First-principles data

ordered TiGa0.5Al0.5 (Cmmm), neutral Al vacancy, periodic cell with 32 atoms by PBE -> mean radial displacement of the defect's first coordination shell (positive outward) -0.009 Å, largest host-atom relaxation distance 0.052 Å